DFT results

## Ca2 Fe1 N1 Pd1 (P4/mmm)
DFT (r2SCAN) results
net magnetic moment μ: 0.00 μB per atom

## Ni15 Sb4 Ti1 (P4/mmm)
DFT (r2SCAN) results
net magnetic moment μ: 0.04 μB per atom

## Hf5 N6 Sc1 (C2/m)
DFT (r2SCAN) results
stiffness matrix element C11: 491 GPa
stiffness matrix element C12: 150 GPa
stiffness matrix element C13: 170 GPa
stiffness matrix element C22: 490 GPa
stiffness matrix element C23: 179 GPa
stiffness matrix element C33: 460 GPa

## C8H8INO4S (P-1)
r2SCAN+rVV10 results
principal EFG component V_zz at the N site: -11.4 ×10²¹ V/m²
nitrogen electric field gradient (EFG) asymmetry parameter: 0.32
size of the N NMR quadrupolar coupling C_Q: 5.63 MHz
highest pure quadrupole resonance frequency of nitrogen: 4.68 MHz
principal EFG component V_zz at the S site: 3.70 ×10²¹ V/m²
sulfur electric field gradient (EFG) asymmetry parameter: 0.18

## Ca2 P3 Pa1 (C2/m)
DFT (r2SCAN) results
mean Ca Bader volume: 13.9 Å3
mean Pa Bader volume: 20.2 Å3
mean P Bader volume: 32.4 Å3

## V5GaC2 (Immm)
DFT (r2SCAN) results
nearest-neighbour V–C distance: 2.08 Å
nearest-neighbour V–Ga distance: 2.65 Å

## Br2 I1 Rb1 Zn1 (P21/m)
r2SCAN+rVV10 shifted to the HSE06 gap results
static index of refraction (electronic only): 1.80
electronic part of the relative permittivity (ε_el): 3.25
n at 589 nm: 1.84
long-wavelength birefringence: 0.088
optical anisotropy Δn (589 nm): 0.100
Abbe number (ν_d): 27

## Mg1 Ru4 Ta3 (I4/mmm)
DFT (r2SCAN) results
ω_p: 3.34 eV
rms Fermi velocity ⟨v_F²⟩^(1/2): 3.76 ×10⁵ m/s
electrical resistivity times electron MFP: 18.7 ×10⁻¹⁶ Ω m²
lowest plasma frequency ω_p: 2.31 eV
highest plasma frequency ω_p in any direction: 3.75 eV
best-axis ρλ: 15.4 ×10⁻¹⁶ Ω m²